Computed values

[DFT (PBEsol)] SrKSb (P4/nmm), same cell size and shape as KCaSb: median optical transition energy = 3.327 eV
[mBEEF] TiK2TeO6 (Fm-3m): median optical transition energy = 6.067 eV
[CAM-B3LYP] CuScO2 (C2/m): median optical transition energy = 11.41 eV
[AM05] LaSeCl (F-43m): median optical transition energy = 5.564 eV
[DD-RSH-CAM] double perovskite strontium aluminum niobate: median optical transition energy = 11.92 eV
[DFT (r2SCAN)] AgRhSe2 (R-3m): median optical transition energy = 1.613 eV
[DFT (r2SCAN)] YSeCl (F-43m): median optical transition energy = 5.967 eV
[HSE06+BSE] Rb2K2SSe (P4mm): median optical transition energy = 4.374 eV
[rMGGAC] Ba2AuTlO4 (P4/mmm): median optical transition energy = 6.405 eV
[AM05] ScSeCl (F-43m): median optical transition energy = 3.681 eV
[hybrid DFT (HSE06)] CuBiO2 (P63/mmc): median optical transition energy = 6.549 eV
[DFT (r2SCAN)] Ag2PbSe2 (I4/mmm): median optical transition energy = 2.714 eV
[DFT (r2SCAN)] Cs2RbOCl (P4/mbm): median optical transition energy = 9.413 eV
[HSE06+BSE] KBC (P63/mmc): median optical transition energy = 3.084 eV
[HSE06+BSE] BiCaO2I (I4mm): median optical transition energy = 5.644 eV
[G0W0+BSE] AlNaRb2Cl6 (Fm-3m): median optical transition energy = 11.22 eV
[DFT (PBEsol)] CdMg5O6 (P-6m2): median optical transition energy = 8.786 eV
[GW (G0W0@r2SCAN)] beta-beryllium oxide: median optical transition energy = 17.48 eV
[SCAN] cesium hexafluorotitanate (Fm-3m): median optical transition energy = 12.96 eV
[HSE06+BSE] Ge6SiO8 (F-43m): median optical transition energy = 6.222 eV
[DFT (r2SCAN)] BeTe (P42/mnm): median optical transition energy = 5.632 eV
[DFT (PBEsol)] AuYO2 (R-3m) (remark: doubtful: two programs disagree under PBEsol): median optical transition energy = 5.839 eV
[HSE06+BSE] PbBiO2I (I4mm): median optical transition energy = 4.890 eV
[HSE06+BSE] HgRbCsTe (F-43m): median optical transition energy = 2.689 eV